Computed values

formula, symmetry, system, theory, remark, result, experiment
B2 TiRu, -, "(110)-oriented surface, 6.5 Å film", PBE, -, density of states within about 0.2 eV of the Fermi level 0.758 states/eV per atom, -
marcasite FeS2, Pnnm, "(010)-oriented surface, 10.8 Å film", PBE, doubtful, electron affinity 4.72 eV, -
TiW, Cmmm, -, PET-OMat-S (machine-learned potential), -, volume 16.2 Å³/atom, -
AlIn5P6, P31m, -, PBE+D3, doubtful: it includes the strain energy of another functional's geometry, energy of mixing from InP and AlP in the P63mc structure 1.988 meV/atom, -
PtS2, P-3m1, "two-dimensional crystal, 2 layers", LDA, -, ionization energy 5.71 eV, -
ordered Sb2S0.5Se0.5Te2, Pm, "two-dimensional crystal, 1 layer", PBE+D3(BJ), doubtful, electron affinity 4.69 eV, -
ordered Hf0.5Ti0.5N, P-3m1, "substitutional C on the N site, 25% C", PBEsol, -, density of states within about 0.4 eV of the Fermi level 0.319 states/eV per atom, -
GeSb2Se2Te2, R3m, "two-dimensional crystal, 2 layers", rVV10, -, cleavage energy 0.68 J/m2, -
HfZrCN, Pmn21, -, PBE, -, volume 12.4 Å³/atom, -
TeO2, P43212, -, PBE, -, calculated widest gap near the Fermi level 2.797 eV; calculated gap between filled and empty levels 2.797 eV, optical gap 3.75 eV (α)
LiMg2Ag, Fm-3m, "(110)-oriented surface, 7.1 Å film", WC, -, work function 3.79 eV, -
tistarite (Ti2O3), -, "(0001)-oriented surface, 4.6 Å film", RPBE, -, density of states within about 0.2 eV of the Fermi level 0.694 states/eV per atom, -
YSc2N3, C2/m, "neutral Sc vacancy (site 1 of 2), 24-atom cell, from the pure elements", PBEsol, doubtful: it includes the strain energy of another functional's geometry, formation energy 9.74 eV, -
MgHf2N3I, P4/mmm, "Bi substituting for Mg, 1 in 4", PBE, -, substitution energy 6.48 eV, -
SiGe2N4, Imma, -, PBEsol, -, highest zone-centre vibration of the computed cell 873.0 cm⁻¹; energy of mixing from Si3N4 and Ge3N4 in the Fd-3m structure -9.646 meV/atom, -
Bi2Te2Se, -, two-dimensional crystal, LDA, -, electron affinity 4.94 eV, -